r2SCAN meta-GGA predicts that a neutral O vacancy (V_{O}) in Sm2Ge2O7 (space group Pnma) (O-rich conditions) has a formation enthalpy of 3.90 eV. r2SCAN+rVV10 predicts that a neutral Ag vacancy in TlAgCd2Se4 (space group Pmn21) (Ag-rich) has a formation enthalpy of 0.93 eV.